Crystal	Space group	Method	Remark	Highest phonon wavenumber at q = 0 (without LO–TO splitting) [cm-1]
trigonal NTi6	#162	HSE06 hybrid DFT	without LO-TO splitting	560
tetragonal MnNb2	#140	DFT (PBEsol)	without LO-TO splitting	287